BaScSi (P4/nmm, tetragonal), (100) facet, film thickness 4.8 Å by HSEsol -> electron work function 2.64 eV
ZrAg4, (001) thin film, approximately 14 Å thick, {110} in cubic notation, with gold replacing the outermost silver by GGA-PBEsol -> density of states N(E) averaged over approximately E_F ± 0.2 eV 0.455 states/eV per atom